Simulation summary

crystal	symmetry	case	functional	remark	result
CoNiSe3	R-3	-	r2SCAN	-	volume 16.9 Å³ per atom
C6H6BrN	P21/m, #11	at p = 3 GPa	r2SCAN+rVV10	doubtful	electron effective mass 2.70 electron masses
Mo13 Ta1 Ti2	P4/mmm, #123	-	PBEsol	without LO-TO splitting	highest zone-center phonon 299 cm⁻¹
As3 Ga5 N2	R3m, #160	-	AM05	doubtful: it includes the strain energy of another functional's geometry	formation energy -0.15 eV per atom
Lu4 Sb1 Se3	I4/mmm, #139	-	r2SCAN	-	density 9.299 g/cm³; mean distance to the nearest neighbour 2.841 Å; lattice constant a 5.746 Å; lattice constant c 11.45 Å; mean distance from the Lu site to its 6 nearest neighbours 2.870 Å
BaTiSe3	P3m1	on the lattice of BaTiS3	PBEsol	-	electron effective mass 0.54 electron masses
Hg2 Mn2 Se1 Te3	Cm, #8	-	MACE-MPA-0 (machine-learned potential)	-	shear modulus (Hill average) 12.68 GPa; Young's modulus (Hill average) 34.49 GPa; Poisson's ratio (Hill average) 0.359; longitudinal speed of sound in a polycrystal 3.098 km/s; transverse speed of sound in a polycrystal 1.451 km/s; elastic Debye temperature 150.8 K
Mo1 N2 Nb1 Zr1	R3m, #160	-	r2SCAN	-	density 8.122 g/cm³; mean distance to the nearest neighbour 2.177 Å; lattice constant a 3.110 Å; lattice constant c 22.56 Å; mean distance from the Mo site to its 3 nearest neighbours 2.121 Å
Cu2 Hg1 S2 Se2 Sn1	P1, #1	at p = 1 GPa	PBEsol	-	volume 22.2 Å³ per atom
N6 O1 P4	Pnnm, #58	-	HSE06	doubtful	hole mass (harmonic mean over directions) 2.174 m_e
Hf1 La2 Mg1 O6	R3, #146	-	RPA@r2SCAN	doubtful: it includes the strain energy of another functional's geometry	formation energy -3.60 eV per atom
YPo	P63/mmc	-	PET-MAD-S 1.6 (machine-learned potential)	without LO-TO splitting	highest zone-center phonon 152 cm⁻¹
Cd2 Fe3 In1	P4/mmm, #123	-	PBEsol	-	magnetic moment 1.23 μB per atom
C6H3Cl2NO2	P21/m	at 2 GPa	r2SCAN+D3(BJ)	-	lowest optical phonon at the zone centre (negative if imaginary) 33.07 cm⁻¹
SrNbS3	Pm-3m	-	HSE06	-	formation energy -1.45 eV per atom
Ti3Ru3IrPt2Sn3	Imm2	+2.25% uniaxial strain along [100]	r2SCAN	-	energy relative to the unstrained cell 4.041 meV/atom; uniaxial stress, positive in tension 3.730 GPa
Ag4 Cu5	I4/m, #87	-	SevenNet-l3i5 (machine-learned potential)	-	formation energy 0.12 eV per atom
TaNb2WC4	R-3m	R-3m order with 20% unlike pairs	r2SCAN+D3(BJ)	-	formation energy -0.49 eV per atom
Au	Fm-3m, #225	under biaxial strain of +0.75% in the (111) plane	PBEsol	-	density of states within about 0.2 eV of the Fermi level 0.286 states/eV per atom; mean Fermi velocity 13.37 10⁵ m/s; mean in-plane stress, positive in tension 0.877 GPa
TiNb2Cd	P42/mmc	-	HSE06	-	calculated band gap 0.00 eV
Rb2MgMnF6	Fm-3m	no spin	r2SCAN	-	volume 13.2 Å³ per atom
Pb3 S5 Zn2	I-4m2, #119	-	PBEsol	without LO-TO splitting	highest zone-center phonon 278 cm⁻¹
Bi2 Fr9 Sb1	Immm, #71	-	HSE06	-	formation energy -0.29 eV per atom
C6 Si3 Ta2 Ti1	P3m1, #156	under biaxial strain of +1% in the (11-20) plane	PBEsol	-	energy relative to the unstrained cell 3.039 meV/atom; mean in-plane stress, positive in tension 4.057 GPa